Q: What does r2SCAN+rVV10 give for a Cl atom (bonded to 3 W of the surface) of reacted MoO2Cl2 (split into ClMoO2 (on W) and Cl (on W)) on W(110) slab with a p(2×1) array of O adatoms in threefold-coordinated hollows (½ monolayer) (coverage 0.88 × 10¹⁴ cm⁻²) (remark: other products may be lower)?
A: The shortest adsorbate–surface Cl–W distance is 2.44 Å, the largest Cl(adsorbate)–W(surface) bond distance is 2.73 Å and the z − z(top heavy atom of the adsorbate-free surface) is 0.9 Å.